At the r²SCAN+rVV10 level, triclinic C₆H₁₀N₂O₂ (space group No. 2) shows a distance to the next valence band of 0.16 eV.
At the r²SCAN+rVV10 level, C12H12ClNO5 (space group P21) shows a distance to the next valence band of 0.00 eV.